{"compound": "Zn2HgS3", "space_group": "Pmm2", "system": "neutral Zn vacancy (site 2 of 3), 48-atom simulation cell", "method": "DFT (r2SCAN)", "average outward breathing displacement of the defect's nearest neighbours [Å]": -0.040, "largest host-atom relaxation distance [Å]": 0.147}
{"compound": "NiCa2N2", "space_group": "I4/mmm", "system": "Pd dopant on a Ni site, sublattice concentration 1/6", "method": "r2SCAN+rVV10", "remark": "doubtful", "total magnetization of the cell [Bohr magnetons]": 0.000}
{"compound": "GaPtV", "space_group": "Cmcm", "system": "W dopant on a vanadium site, sublattice concentration 1/8", "method": "rMS-RPBEl", "near-Fermi-level density of states (DOS, window half-width ≈ 0.4 eV) [states/eV per atom]": 0.601, "spin polarization near the Fermi level [%]": 1.84, "total magnetization of the cell [Bohr magnetons]": 0.875, "maximum atom-resolved spin moment [Bohr magnetons]": 1.943}
{"compound": "Sc4C2SbTe", "space_group": "P-6m2", "system": "(11-20) surface plane, 5.2 Å thick film", "method": "DFT (r2SCAN)", "vacuum work function [eV]": 3.79}
{"compound": "MnMgF4", "space_group": "C2/c", "system": "(010) surface plane, 10.8 Å thick film", "method": "DFT (PBEsol)", "surface energy σ [J/m^2]": 0.35}
{"compound": "SnNiPdZr", "space_group": "F-43m", "system": "neutral Sn vacancy, 32-atom host supercell, chemical potentials taken from the elemental phases", "method": "hybrid DFT (HSE06)", "remark": "doubtful: it includes the strain energy of another functional's geometry", "formation energy E_f [eV]": 3.21}
{"compound": "Al2Mo3W3", "space_group": "R32", "system": "(10-10) surface plane, 6.0 Å thick film", "method": "PET-MAD-S 1.6 (machine-learned potential)", "surface energy σ [J/m^2]": 3.16}
{"compound": "YCo2BGe", "space_group": "I4mm", "system": "(100) surface, 7.4 Å film", "method": "vdW-DF3-opt1", "near-Fermi-level density of states (DOS, window half-width ≈ 0.2 eV) [states/eV per atom]": 0.502}
{"compound": "Ca2GeSiN4", "space_group": "I-4", "method": "hybrid DFT (HSE06)", "theoretical widest DOS gap near the Fermi level EF [eV]": 5.001, "theoretical gap between the highest occupied and lowest unoccupied levels [eV]": 5.001}
{"compound": "Au2RhSc", "space_group": "I4/mmm", "system": "(100) surface plane, 9.7 Å thick film", "method": "mTASK", "near-Fermi-level density of states (DOS, window half-width ≈ 0.2 eV) [states/eV per atom]": 0.460}
{"compound": "AgAlO2", "space_group": "P63/mmc", "system": "(10-10) surface, 5.0 Å film", "method": "SG4", "remark": "doubtful: it includes the strain energy of another functional's geometry", "surface energy σ [J/m^2]": 0.91}
{"compound": "Ru3Sc3BP2", "space_group": "P-62m", "method": "SevenNet-0 (machine-learned potential)", "E_f [eV atom⁻¹]": -1.09}